{"formula": "YHfPd6", "sg": "P6_3/mmc", "xc": "r²SCAN", "ρ_calc [g/cm^3]": 11.43, "decomposition energy (negative if stable) [meV per atom]": 28, "cohesion energy [eV/atom]": 5.26, "electronic DOS g(E_F) [per eV per atom]": 0.17}
{"formula": "LaAsS", "sg": "Pnma", "case": "(100) facet", "xc": "r²SCAN", "surface energy γ [J m⁻²]": 0.7}
{"formula": "La2BiTaO7", "sg": "C222_1", "xc": "GGA-PBEsol", "E_form [eV/atom]": -2.9}
{"formula": "NaTa10Nb4W7Bi2", "sg": "P4/mmm", "xc": "r²SCAN", "E_form [eV/atom]": -0.1}
{"formula": "Li2PtSn", "sg": "F-43m", "case": "(111) facet", "xc": "r2SCAN+rVV10", "surface energy γ [J m⁻²]": 1.0}
{"formula": "Ag8PbMg16CdGa6S32", "sg": "P-42m", "case": "carriers: electrons", "xc": "HSE", "smallest principal electron effective mass (HSE06) [mₑ]": 1.61, "m_e* (HSE06, heaviest direction) [mₑ]": 1.94, "assured m*_DOS,e (HSE06) [mₑ]": 1.05, "N_v*K* (electrons, HSE06)": 0.6, "assured electron complexity factor (HSE06)": 0.4, "smallest HSE06-calculated vertical energy difference between the electron band and the next band near the CB edge [eV]": 1.42}
{"formula": "polycarbon monofluoride", "sg": "P6_3mc", "xc": "r2SCAN+rVV10", "E_form [eV/atom]": -1.0}
{"formula": "KZr5N5", "sg": "P4/nmm", "xc": "r2SCAN+rVV10", "total magnetic moment per atom [μB/atom]": 0.0}
{"formula": "calcite-type indium(III) borate", "case": "V(O)× center", "xc": "r2SCANh", "change in net spin moment caused by a single vacancy [μB]": 0.00}
{"formula": "Cd7I12", "sg": "P2/m", "xc": "r2SCAN+rVV10", "average volume per atom [Å³ per atom]": 38}
{"formula": "Th5Be4Ga2Ge2Si3", "sg": "P-6m2", "case": "H(i) center", "xc": "r²SCAN", "binding energy E_b of one inserted H atom [eV]": 0.35, "V(host + one H atom) − V(host) [Å3]": 1.7, "ΔM_tot of the cell on adding one H atom [μB]": 0.00}
{"formula": "FeNi2Ir2", "sg": "R-3m", "case": "(01-18) facet", "xc": "r²SCAN", "surface energy γ [J m⁻²]": 2.3}
{"formula": "Ti16V7SiO40", "sg": "P-1", "xc": "r2SCAN+U", "K_0 [GPa]": 191}
{"formula": "Ti3Pt2C2", "sg": "R-3m", "case": "(0001) facet", "xc": "r²SCAN", "workfunction [eV]": 4.3}
{"formula": "Ca7Fe8BTe8O48", "sg": "P1", "xc": "r2SCAN+U", "K_0 [GPa]": 93}
{"formula": "pyrochlore In2Ru2O7", "case": "(111) facet", "xc": "r²SCAN", "remark": "may be polar", "surface energy γ [J m⁻²]": 1.3}
{"formula": "AgAl2O4", "sg": "P2_1/m", "xc": "r²SCAN", "ρ_calc [g/cm^3]": 4.98, "decomposition energy (negative if stable) [meV per atom]": 78, "cohesion energy [eV/atom]": 5.41}
{"formula": "La10C2O3N5", "sg": "C2/m", "case": "(101) facet", "xc": "r2SCAN+rVV10", "surface energy γ [J m⁻²]": 0.9}
{"formula": "RbNa2Pd3P2", "sg": "R-3m", "case": "(0001) surface", "xc": "r²SCAN", "remark": "on (0001), with the saddle 0.51 eV below the gas", "r2SCAN activation energy for H2S dissociation from the gas phase [eV]": 0.00}
{"formula": "BiGeSbO6", "sg": "P312", "xc": "HSE", "computed electronic band gap [eV]": 3.8}
{"formula": "Pd8AlGe2", "sg": "Immm", "xc": "r²SCAN", "average volume per atom [Å³ per atom]": 15}
{"formula": "CsAgTe", "sg": "Pmma", "case": "(001) facet", "xc": "r²SCAN", "IP [eV]": 3.6}
{"formula": "Cs7Zn12InSe16", "sg": "P1", "case": "(-111) surface, another cut", "xc": "r2SCAN+rVV10", "surface energy γ [J m⁻²]": 0.4}
{"formula": "Rh3Bi14", "sg": "Fddd", "case": "(111) facet", "xc": "RPBE", "RPBE ΔE_ads(*C) [eV]": 3.31}